PBEsol, fully quasi-harmonic run on B1 thorium monoantimonide finished: PBEsol orientation-averaged coefficient of linear thermal expansion α at room temperature in the full quasiharmonic approximation = 7.2 ppm/°C
PBEsol, fully quasi-harmonic run on δ′-LiAl3 finished: PBEsol orientation-averaged coefficient of linear thermal expansion α at room temperature in the full quasiharmonic approximation = 20.5 ppm/°C